Task: estimate the HSE06 result for the Cu interstitial neighboring a Sc substitutional on Hf in monoclinic hafnium oxide [P2_1/c, #14] (charge +1, spin 1/2, about C1 symmetry, nucleus: O with 1 Cu at 1.93 Å and 3 Hf at 2.15 to 2.21 Å, 1.93 Å from the atom with the most spin).
Answer: ¹⁷O A_iso -40.5 MHz, ¹⁷O dipolar hyperfine coupling T (A∥ = a_iso + 2T) -15.7 MHz, quadrupolar coupling constant χ of oxygen-17 -3.12 MHz, asymmetry parameter η 0.88, site spin magnetisation (Voronoi-cell integration) 0.086 electrons and s-projected spin magnetization within the atom's PAW sphere 0.005 electrons

Task: estimate the PBEsol on HSE06 geometries result for the H interstitial neighboring the H interstitial in θ-alumina (charge -1, spin 1/2, about C1 symmetry, nucleus: O with 3 Al at 1.76 to 1.83 Å, 2.53 Å from the atom with the most spin) (remark: this charge is never the stable one).
Answer: ¹⁷O A_iso -31.6 MHz, ¹⁷O dipolar hyperfine coupling T (A∥ = a_iso + 2T) -6.49 MHz, quadrupolar coupling constant χ of oxygen-17 3.39 MHz and site spin magnetisation (Voronoi-cell integration) 0.041 electrons